In2SSe2, As substituting for Se (site 1 of 2) in a sheet, 1 in 8 | LDA (remark: doubtful) | ionization potential 5.82 eV
potassium nitrite (KNO2) [P2_1/c], (001) surface plane, t_film = 16.8 Å | r2SCAN | ionization potential 5.40 eV
bismuth tellurochloride (BiTeCl) [P6_3mc], nanosheet, 2-layer stack | rev-vdW-DF2 (remark: doubtful) | ionization potential 5.22 eV
In2Al2S3Se, sheet | TPSS | ionization potential 6.27 eV